At the r2SCAN meta-GGA level, La2Ni4GeSb3(112) (P4mm, no. 99) shows a non-dissociative H2O adsorption energy with the r2SCAN functional of -0.87 eV. According to r2SCAN meta-GGA, C14 HfAl2(0001) (P63/mmc, no. 194) has a non-dissociative H2O adsorption energy with the r2SCAN functional of -1.10 eV. According to r2SCAN meta-GGA, the (0001) surface of Li7Pb2 (P-3m1) has a non-dissociative H2O adsorption energy with the r2SCAN functional of -0.68 eV. At the r2SCAN meta-GGA level, the (110) surface of V4MoMn (P4/mmm) shows a non-dissociative H2O adsorption energy with the r2SCAN functional of -0.77 eV. According to r2SCAN meta-GGA, Ti4C3N(01-18) (R-3m, no. 166) has a non-dissociative H2O adsorption energy with the r2SCAN functional of -0.66 eV. According to r2SCAN meta-GGA, Co3Al2Si(103) (P4/mmm, no. 123) has a non-dissociative H2O adsorption energy with the r2SCAN functional of -0.35 eV. At the r2SCAN meta-GGA level, TiIrGe(210) (Pnma, no. 62) shows a non-dissociative H2O adsorption energy with the r2SCAN functional of -0.99 eV. At the r2SCAN meta-GGA level, Mn11Ge8(001) (Pnma, no. 62) shows a non-dissociative H2O adsorption energy with the r2SCAN functional of -0.83 eV.